Calculated properties

compound; symmetry; case; experiment; theory; electron affinity (EA) [eV]
(110) Ca3BN3 surface; P4/mmm; 5.1 Å thick layer; -; DFT (LDA); 2.37
(11-20) CdZnO2 surface; R3m; 10.1 Å thick layer; -; DFT-PBEsol; 5.06
(11-20) Zn5Se2Te3 surface; R3m; 4.2 Å thick layer; -; DFT-PBEsol; 3.12
(110) K2TlIn surface; F-43m; 5.8 Å thick layer; -; DFT-PBEsol; 0.92
(001) Li4NF surface; I41/a; 9.8 Å thick layer; -; DFT-HSE06; 1.38
GaAl2AsSb2; P3m1; (11-20) surface, 6.4 Å film; -; revPBE; 4.62
(100) rutile TiO2 surface; -; 11.5 Å thick layer; TiO2 (rutile, P42/mnm): electron affinity 3.9 eV (approximate); DFT-PBEsol; 5.52
(11-20) CaTlScN2 surface; R3m; 3.4 Å thick layer; -; DFT-PBEsol; 2.08
(11-20) In2GaAs2Sb surface; P3m1; 6.5 Å thick layer; -; DFT-PBEsol; 4.60
(10-10) MgZnO2 surface; R-3m; 5.2 Å thick layer; -; HSE06@PBE; 3.14
(11-20) wurtzite GaSb surface; -; 12.9 Å thick layer; GaSb (F-43m): electron affinity 4.03 eV; HSE06@PBE; 3.71
(0001) β-Si3N4 surface; P63/m; 7.3 Å thick layer; Si3N4 (amorphous): electron affinity 2.1 eV; HSE06@PBE; 3.40